Relaxed structures from a DFT study of an α-In2Se3-type monolayer of AlInTe3 (Te-Al-Te-In-Te from the bottom)

They can include metastable forms, forms that only their symmetry keeps from distorting, and reference structures, such as a clean host or a free molecule. Many lattices were held, and may come from another functional.

A free-standing sheet (1 Al, 1 In and 3 Te atoms), relaxed in r2SCAN+rVV10:
5
Lattice="3.662 -2.1143 0 3.662 2.1143 0 0 0 22" pbc="T T F"
Te 5.859 0 7.76
Al 0.977 0 9.043
Te 3.418 0 10.871
In 5.859 0 12.919
Te 0.977 0 14.407

A free-standing sheet (1 Al, 1 In and 3 Te atoms), relaxed in r2SCAN+rVV10:
5
Lattice="3.662 -2.1143 0 3.662 2.1143 0 0 0 22" pbc="T T F"
Te 5.371 0.845 7.448
Al 4.149 -1.27 8.781
Te 2.929 0.844 10.416
In 2.931 0.848 13.15
Te 5.372 0.848 14.565

A free-standing sheet (1 Al, 1 In and 3 Te atoms), relaxed in r2SCAN+rVV10:
5
Lattice="3.662 -2.1143 0 3.662 2.1143 0 0 0 22" pbc="T T F"
Te 2.93 0 7.474
Al 5.371 0 8.648
Te 5.371 0 11.177
In 2.93 0 13.033
Te 0.488 0 14.528

A free-standing sheet (1 Al, 1 In and 3 Te atoms), relaxed in r2SCAN+rVV10 with the lattice free:
5
Lattice="3.5379 -2.0426 0 3.5379 2.0426 0 0 0 22" pbc="T T F"
Te 5.661 0 7.677
Al 0.943 0 9.018
Te 3.302 0 10.88
In 5.661 0 12.908
Te 0.943 0 14.518

A free-standing sheet (1 Al, 1 In and 3 Te atoms), relaxed in r2SCAN+rVV10 with the lattice free:
5
Lattice="3.6393 -2.1596 0 3.5485 2.0018 0 0 0 22" pbc="T T F"
Te 5.841 -0.235 7.654
Al 1.059 -0.238 8.953
Te 2.915 0.165 10.897
In 5.899 -0.049 12.99
Te 1.058 -0.011 14.506

A free-standing sheet (1 Al, 1 In and 3 Te atoms), relaxed in r2SCAN+rVV10 with the lattice free:
5
Lattice="3.662 -2.1141 0 3.662 2.1141 0 0 0 22" pbc="T T F"
Te 7.323 0 7.497
Al 2.441 0 8.676
Te 2.442 0 11.207
In 4.883 0 13.061
Te 0.001 0 14.56

A free-standing sheet (1 Al, 1 In and 3 Te atoms), relaxed in r2SCAN+rVV10 with the lattice free:
5
Lattice="3.6654 -2.1162 0 3.6654 2.1162 0 0 0 22" pbc="T T F"
Te 2.932 0 7.476
Al 5.376 0 8.648
Te 5.376 0 11.177
In 2.932 0 13.032
Te 0.489 0 14.526

A free-standing sheet (1 Al, 1 In and 3 Te atoms), relaxed in r2SCAN+rVV10 with the lattice free:
5
Lattice="3.6137 -2.0864 0 3.6137 2.0864 0 0 0 22" pbc="T T F"
Te 5.3 0.835 7.579
Al 4.096 -1.252 8.93
Te 2.891 0.835 10.575
In 2.891 0.835 13.306
Te 5.3 0.835 14.751

A free-standing sheet (1 Al, 1 In and 3 Te atoms), relaxed in r2SCAN+rVV10 while held at one point of the path of reversal:
5
Lattice="3.662 -2.1143 0 3.662 2.1143 0 0 0 22" pbc="T T F"
Te 5.859 0 7.755
Al 0.977 0 9.015
Te 3.418 0 10.924
In 5.859 0 12.9
Te 0.977 0 14.405

A free-standing sheet (1 Al, 1 In and 3 Te atoms), relaxed in r2SCAN+rVV10 while held at one point of the path of reversal:
5
Lattice="3.662 -2.1143 0 3.662 2.1143 0 0 0 22" pbc="T T F"
Te 2.711 -1.507 7.437
Al 1.48 0.642 8.641
Te 2.654 0.068 10.84
In 5.735 -0.627 13.13
Te 4.51 1.424 14.577

A free-standing sheet (1 Al, 1 In and 3 Te atoms), relaxed in r2SCAN:
5
Lattice="3.6813 -2.1254 0 3.6813 2.1254 0 0 0 22" pbc="T T F"
Te 5.89 0 7.762
Al 0.982 0 9.037
Te 3.436 0 10.869
In 5.89 0 12.926
Te 0.982 0 14.405

A free-standing sheet (1 Al, 1 In and 3 Te atoms), relaxed in r2SCAN:
5
Lattice="3.6813 -2.1254 0 3.6813 2.1254 0 0 0 22" pbc="T T F"
Te 5.4 0.85 7.452
Al 4.172 -1.276 8.779
Te 2.945 0.85 10.415
In 2.945 0.851 13.155
Te 5.399 0.851 14.561

A free-standing sheet (1 Al, 1 In and 3 Te atoms), relaxed in r2SCAN:
5
Lattice="3.6813 -2.1254 0 3.6813 2.1254 0 0 0 22" pbc="T T F"
Te 0.001 0 7.501
Al 2.455 0 8.673
Te 2.453 0 11.207
In 4.907 0 13.064
Te 0 0 14.555

A free-standing sheet (1 Al, 1 In and 3 Te atoms), relaxed in r2SCAN:
5
Lattice="3.6813 -2.1254 0 3.6813 2.1254 0 0 0 22" pbc="T T F"
Te 2.945 0 7.478
Al 5.399 0 8.645
Te 5.399 0 11.177
In 2.945 0 13.036
Te 0.491 0 14.523

A free-standing sheet (1 Al, 1 In and 3 Te atoms), relaxed in r2SCAN with the lattice free:
5
Lattice="3.5541 -2.052 0 3.5541 2.052 0 0 0 22" pbc="T T F"
Te 5.687 0 7.677
Al 0.948 0 9.012
Te 3.317 0 10.879
In 5.687 0 12.916
Te 0.948 0 14.517

A free-standing sheet (1 Al, 1 In and 3 Te atoms), relaxed in r2SCAN with the lattice free:
5
Lattice="3.6814 -2.1254 0 3.6814 2.1254 0 0 0 22" pbc="T T F"
Te 0.001 0 7.501
Al 2.455 0 8.673
Te 2.454 0 11.207
In 4.908 0 13.064
Te -0.001 0 14.555

A free-standing sheet (1 Al, 1 In and 3 Te atoms), relaxed in r2SCAN with the lattice free:
5
Lattice="3.6846 -2.1273 0 3.6846 2.1273 0 0 0 22" pbc="T T F"
Te 2.948 0 7.48
Al 5.404 0 8.645
Te 5.404 0 11.177
In 2.948 0 13.035
Te 0.491 0 14.521

A free-standing sheet (1 Al, 1 In and 3 Te atoms), relaxed in r2SCAN with the lattice free:
5
Lattice="3.6332 -2.0976 0 3.6332 2.0976 0 0 0 22" pbc="T T F"
Te 5.329 0.839 7.584
Al 4.118 -1.259 8.927
Te 2.907 0.839 10.573
In 2.907 0.839 13.31
Te 5.329 0.839 14.746

A free-standing sheet (1 Al, 1 In and 3 Te atoms), relaxed in r2SCAN while held at one point of the path of reversal:
5
Lattice="3.6813 -2.1254 0 3.6813 2.1254 0 0 0 22" pbc="T T F"
Te 5.89 0 7.757
Al 0.982 0 9.009
Te 3.436 0 10.924
In 5.89 0 12.907
Te 0.982 0 14.403

A free-standing sheet (1 Al, 1 In and 3 Te atoms), relaxed in r2SCAN while held at one point of the path of reversal:
5
Lattice="3.6813 -2.1254 0 3.6813 2.1254 0 0 0 22" pbc="T T F"
Te 2.834 -1.367 7.391
Al 1.594 0.794 8.582
Te 2.601 0.103 10.817
In 5.684 -0.8 13.197
Te 4.467 1.271 14.623

A free-standing sheet (1 Al, 1 In and 3 Te atoms), relaxed in PBEsol with the lattice free:
5
Lattice="3.6447 -2.1043 0 3.6447 2.1043 0 0 0 22" pbc="T T F"
Te 0 0 7.563
Al 2.43 0 8.759
Te 2.43 0 11.3
In 4.86 0 13.125
Te 0 0 14.625

A free-standing sheet (1 Al, 1 In and 3 Te atoms), relaxed in PBEsol:
5
Lattice="3.6447 -2.1043 0 3.6447 2.1043 0 0 0 22" pbc="T T F"
Te 5.831 0 7.773
Al 0.972 0 9.07
Te 3.402 0 10.877
In 5.831 0 12.873
Te 0.972 0 14.407

A free-standing sheet (1 Al, 1 In and 3 Te atoms), relaxed in PBEsol:
5
Lattice="3.6447 -2.1043 0 3.6447 2.1043 0 0 0 22" pbc="T T F"
Te 3.643 2.104 7.475
Al 2.429 -0.001 8.671
Te 2.43 -0.001 11.212
In 4.861 0.001 13.037
Te 3.645 -2.103 14.538

A free-standing sheet (1 Al, 1 In and 3 Te atoms), relaxed in PBEsol:
5
Lattice="3.6447 -2.1043 0 3.6447 2.1043 0 0 0 22" pbc="T T F"
Te 5.344 0.839 7.457
Al 4.128 -1.266 8.798
Te 2.914 0.839 10.399
In 2.918 0.846 13.135
Te 5.348 0.845 14.555

A free-standing sheet (1 Al, 1 In and 3 Te atoms), relaxed in PBEsol:
5
Lattice="3.6447 -2.1043 0 3.6447 2.1043 0 0 0 22" pbc="T T F"
Te 5.979 0 7.712
Al 1.111 0 8.971
Te 2.94 0 10.909
In 5.95 0 12.959
Te 1.029 0 14.449

A free-standing sheet (1 Al, 1 In and 3 Te atoms), relaxed in PBEsol:
5
Lattice="3.6447 -2.1043 0 3.6447 2.1043 0 0 0 22" pbc="T T F"
Te 2.916 0 7.474
Al 5.346 0 8.665
Te 5.346 0 11.203
In 2.916 0 13.031
Te 0.486 0 14.528

A free-standing sheet (1 Al, 1 In and 3 Te atoms), relaxed in PBEsol with the lattice free:
5
Lattice="3.5135 -2.0285 0 3.5135 2.0285 0 0 0 22" pbc="T T F"
Te 5.622 0 7.686
Al 0.937 0 9.044
Te 3.279 0 10.872
In 5.622 0 12.891
Te 0.937 0 14.507

A free-standing sheet (1 Al, 1 In and 3 Te atoms), relaxed in PBEsol with the lattice free:
5
Lattice="3.6054 -2.1296 0 3.5293 1.9971 0 0 0 22" pbc="T T F"
Te 5.742 -0.161 7.677
Al 0.993 -0.161 8.997
Te 2.957 0.155 10.877
In 5.874 -0.084 12.962
Te 1.081 -0.059 14.486

A free-standing sheet (1 Al, 1 In and 3 Te atoms), relaxed in PBEsol with the lattice free:
5
Lattice="3.5276 -1.9987 0 3.6065 2.1286 0 0 0 22" pbc="T T F"
Te 5.743 0.16 7.677
Al 0.994 0.162 8.997
Te 2.957 -0.158 10.877
In 5.873 0.081 12.963
Te 1.079 0.058 14.486

A free-standing sheet (1 Al, 1 In and 3 Te atoms), relaxed in PBEsol with the lattice free:
5
Lattice="3.5732 -2.0567 0 3.5732 2.0567 0 0 0 22" pbc="T T F"
Te 5.773 0 7.682
Al 0.999 0 8.995
Te 2.932 0 10.875
In 5.894 0 12.959
Te 1.076 0 14.489

A free-standing sheet (1 Al, 1 In and 3 Te atoms), relaxed in PBEsol with the lattice free:
5
Lattice="3.6497 -2.1072 0 3.6497 2.1072 0 0 0 22" pbc="T T F"
Te 2.92 0 7.477
Al 5.353 0 8.666
Te 5.353 0 11.204
In 2.92 0 13.031
Te 0.487 0 14.524

A free-standing sheet (1 Al, 1 In and 3 Te atoms), relaxed in PBEsol with the lattice free:
5
Lattice="3.5952 -2.0757 0 3.5952 2.0757 0 0 0 22" pbc="T T F"
Te 5.273 0.83 7.58
Al 4.075 -1.245 8.94
Te 2.876 0.83 10.554
In 2.876 0.83 13.286
Te 5.273 0.83 14.739

A free-standing sheet (1 Al, 1 In and 3 Te atoms), relaxed in PBEsol while held at one point of the path of reversal:
5
Lattice="3.6447 -2.1043 0 3.6447 2.1043 0 0 0 22" pbc="T T F"
Te 5.831 0 7.771
Al 0.972 0 9.045
Te 3.402 0 10.924
In 5.831 0 12.852
Te 0.972 0 14.408

A free-standing sheet (1 Al, 1 In and 3 Te atoms), relaxed in PBEsol while held at one point of the path of reversal:
5
Lattice="3.6447 -2.1043 0 3.6447 2.1043 0 0 0 22" pbc="T T F"
Te 5.932 0.027 7.642
Al 1.065 0.027 8.907
Te 2.946 0.008 10.816
In 5.993 -0.026 12.881
Te 1.072 -0.034 14.37

A free-standing sheet (1 Al, 1 In and 3 Te atoms), relaxed in LDA with the lattice free:
5
Lattice="3.6145 -2.0868 0 3.6145 2.0868 0 0 0 22" pbc="T T F"
Te 0 0 7.583
Al 2.41 0 8.773
Te 2.41 0 11.3
In 4.819 0 13.112
Te 0 0 14.605

A free-standing sheet (1 Al, 1 In and 3 Te atoms), relaxed in LDA:
5
Lattice="3.6145 -2.0868 0 3.6145 2.0868 0 0 0 22" pbc="T T F"
Te 5.783 0 7.791
Al 0.964 0 9.081
Te 3.374 0 10.884
In 5.783 0 12.859
Te 0.964 0 14.386

A free-standing sheet (1 Al, 1 In and 3 Te atoms), relaxed in LDA:
5
Lattice="3.6145 -2.0868 0 3.6145 2.0868 0 0 0 22" pbc="T T F"
Te 3.612 -2.086 7.495
Al 2.408 0.001 8.685
Te 2.41 -0.002 11.212
In 4.821 -0.001 13.025
Te 0.001 0 14.517

A free-standing sheet (1 Al, 1 In and 3 Te atoms), relaxed in LDA:
5
Lattice="3.6145 -2.0868 0 3.6145 2.0868 0 0 0 22" pbc="T T F"
Te 5.3 0.833 7.478
Al 4.095 -1.255 8.814
Te 2.89 0.832 10.41
In 2.894 0.839 13.125
Te 5.303 0.838 14.534

A free-standing sheet (1 Al, 1 In and 3 Te atoms), relaxed in LDA:
5
Lattice="3.6145 -2.0868 0 3.6145 2.0868 0 0 0 22" pbc="T T F"
Te 5.929 0 7.733
Al 1.101 0 8.987
Te 2.926 0 10.913
In 5.895 0 12.943
Te 1.017 0 14.424

A free-standing sheet (1 Al, 1 In and 3 Te atoms), relaxed in LDA:
5
Lattice="3.6145 -2.0868 0 3.6145 2.0868 0 0 0 22" pbc="T T F"
Te 2.892 0 7.495
Al 5.301 0 8.68
Te 5.301 0 11.203
In 2.892 0 13.019
Te 0.482 0 14.507

A free-standing sheet (1 Al, 1 In and 3 Te atoms), relaxed in LDA with the lattice free:
5
Lattice="3.4889 -2.0143 0 3.4889 2.0143 0 0 0 22" pbc="T T F"
Te 5.582 0 7.706
Al 0.93 0 9.057
Te 3.256 0 10.878
In 5.582 0 12.877
Te 0.93 0 14.482

A free-standing sheet (1 Al, 1 In and 3 Te atoms), relaxed in LDA with the lattice free:
5
Lattice="3.5747 -2.1103 0 3.5022 1.9841 0 0 0 22" pbc="T T F"
Te 5.704 -0.161 7.698
Al 0.993 -0.162 9.012
Te 2.946 0.151 10.885
In 5.812 -0.073 12.943
Te 1.058 -0.05 14.462

A free-standing sheet (1 Al, 1 In and 3 Te atoms), relaxed in LDA with the lattice free:
5
Lattice="3.5009 -1.986 0 3.5757 2.1076 0 0 0 22" pbc="T T F"
Te 5.702 0.156 7.698
Al 0.992 0.16 9.012
Te 2.947 -0.154 10.884
In 5.813 0.071 12.944
Te 1.059 0.051 14.462

A free-standing sheet (1 Al, 1 In and 3 Te atoms), relaxed in LDA with the lattice free:
5
Lattice="3.5451 -2.0427 0 3.5451 2.0427 0 0 0 22" pbc="T T F"
Te 5.735 0 7.703
Al 0.999 0 9.009
Te 2.917 0 10.882
In 5.835 0 12.943
Te 1.057 0 14.463

A free-standing sheet (1 Al, 1 In and 3 Te atoms), relaxed in LDA with the lattice free:
5
Lattice="3.6197 -2.0899 0 3.6197 2.0899 0 0 0 22" pbc="T T F"
Te 2.896 0 7.498
Al 5.309 0 8.68
Te 5.309 0 11.204
In 2.896 0 13.018
Te 0.483 0 14.504

A free-standing sheet (1 Al, 1 In and 3 Te atoms), relaxed in LDA with the lattice free:
5
Lattice="3.567 -2.0594 0 3.567 2.0594 0 0 0 22" pbc="T T F"
Te 5.232 0.824 7.598
Al 4.043 -1.236 8.952
Te 2.854 0.824 10.561
In 2.854 0.824 13.272
Te 5.232 0.824 14.712

A free-standing sheet (1 Al, 1 In and 3 Te atoms), relaxed in LDA while held at one point of the path of reversal:
5
Lattice="3.6145 -2.0868 0 3.6145 2.0868 0 0 0 22" pbc="T T F"
Te 5.783 0 7.788
Al 0.964 0 9.059
Te 3.374 0 10.926
In 5.783 0 12.84
Te 0.964 0 14.387

A free-standing sheet (1 Al, 1 In and 3 Te atoms), relaxed in LDA while held at one point of the path of reversal:
5
Lattice="3.6145 -2.0868 0 3.6145 2.0868 0 0 0 22" pbc="T T F"
Te 5.88 0.025 7.666
Al 1.054 0.025 8.926
Te 2.932 0.006 10.822
In 5.94 -0.025 12.866
Te 1.061 -0.032 14.347

A free-standing sheet (1 Al, 1 In and 3 Te atoms), loosely relaxed in r2SCAN+rVV10:
5
Lattice="3.662 -2.1143 0 3.662 2.1143 0 0 0 22" pbc="T T F"
Te 3.588 -1.927 7.463
Al 2.367 0.188 8.642
Te 2.381 0.151 11.172
In 4.831 0.124 13.026
Te 3.61 -1.99 14.524

A free-standing sheet (2 Al, 2 In and 6 Te atoms), loosely relaxed in r2SCAN+rVV10:
10
Lattice="3.662 -2.1143 0 7.3241 4.2286 0 0 0 22" pbc="T T F"
Te 7.25 -0.022 7.463
Te 10.912 2.093 7.463
Al 2.367 -0.021 8.641
Al 6.029 2.093 8.641
Te 2.368 -0.022 11.173
Te 6.03 2.093 11.173
In 4.813 -0.021 13.026
In 8.473 2.095 13.026
Te 7.253 -0.021 14.525
Te 10.914 2.094 14.525
